r²SCAN shifted to the HSE06 gap gives Fe2K3H9 (space group P63/mmc) an onset of direct absorption at 1 per μm of 2.96 eV, a calculated onset above band gap of 0.04 eV, an onset of direct absorption at 10 per μm of 3.14 eV, a direct absorption at 589 nm of 0.00 per μm and an efficiency of an ideal solar cell 0.5 μm thick by direct absorption of 3.7 %. r²SCAN+U shifted to the HSE06 gap gives monoclinic perovskite VLaO3 an onset of direct absorption at 1 per μm of 2.84 eV, a calculated onset above band gap of 0.08 eV, an onset of direct absorption at 10 per μm of 2.96 eV, a direct absorption at 589 nm of 0.00 per μm and an efficiency of an ideal solar cell 0.5 μm thick by direct absorption of 5.5 %.